Calculated properties

compound; space group; theory; calculated lowest direct energy gap at the G0W0 level including spin–orbit interaction [eV]; calculated minimum direct gap minus fundamental gap from G0W0 with spin-orbit coupling [eV]
O₄SnTi; Cmm2; G₀W₀@r2SCAN (with r2SCAN's spin-orbit coupling added); 3.93; 0.00
GeO₈Zr₃; I4̄2m; G₀W₀@r2SCAN (with r2SCAN's spin-orbit coupling added); 6.34; 0.19
delafossite AgLuO₂; R3̄m; G₀W₀@r2SCAN (with r2SCAN's spin-orbit coupling added); 4.62; 0.69
Mg₃Se₄Zn; P4̄3m; G₀W₀@r2SCAN (with r2SCAN's spin-orbit coupling added); 3.92; 0.00
N₂NaNb; R3̄m; G₀W₀@r2SCAN (with r2SCAN's spin-orbit coupling added); 2.06; 0.26
HfO₆Pb₂Zr; R3; G₀W₀@r2SCAN (with r2SCAN's spin-orbit coupling added); 4.22; 0.00
LaAsO4; I41/a; G₀W₀@r2SCAN (with r2SCAN's spin-orbit coupling added); 7.76; 0.00
Al₂InN₃; Cmc2₁; G₀W₀@r2SCAN (with r2SCAN's spin-orbit coupling added); 3.91; 0.00
Cd₅S₄Se; P2₁; G₀W₀@r2SCAN (with r2SCAN's spin-orbit coupling added); 2.25; 0.00
O₄TeZn; Pbcn; G₀W₀@r2SCAN (with r2SCAN's spin-orbit coupling added); 3.71; 0.08
AlInN₂; Pna2₁; G₀W₀@r2SCAN (with r2SCAN's spin-orbit coupling added); 3.08; 0.00
Bi₄O₇; P1̄; G₀W₀@r2SCAN (with r2SCAN's spin-orbit coupling added); 2.50; 0.15
TlLuS2; R-3m; G₀W₀@r2SCAN (with r2SCAN's spin-orbit coupling added); 3.43; 1.53
In6WO12; R-3; G₀W₀@r2SCAN (with r2SCAN's spin-orbit coupling added); 3.96; 0.10
HgMg₃Se₄; I4̄2m; G₀W₀@r2SCAN (with r2SCAN's spin-orbit coupling added); 3.03; 0.00
KLiTe; P4/nmm; G₀W₀@r2SCAN (with r2SCAN's spin-orbit coupling added); 4.04; 0.00